First-principles data

Formula  Case  Functional  Remark  Result
the gas-phase reaction Ti(NHMe)(OMe)3 → TiH(OMe)3 + HN=CH2  -  r²SCAN-D4//PBE0-D3(BJ)  not checked against measurements; the saddle lies below the separated products  ΔH‡ (298 K), one step 186.8 kJ/mol
an O vacancy in amorphous In-Ga oxide (In:Ga = 1:5)  180-atom sample no. 4  HSE06 + transition-state theory with r²SCAN prefactors  a learned potential made the glass; not checked against measurements; corrected for the glass's own relaxation  common logarithm of the defect's diffusion coefficient in cm² s⁻¹, charge state +2, 100 °C -17.0; common logarithm of the defect's diffusion coefficient in cm² s⁻¹, charge state +2, 200 °C -13.6; common logarithm of the defect's diffusion coefficient in cm² s⁻¹, charge state +2, 300 °C -11.4; common logarithm of the defect's diffusion coefficient in cm² s⁻¹, charge state +2, 400 °C -9.8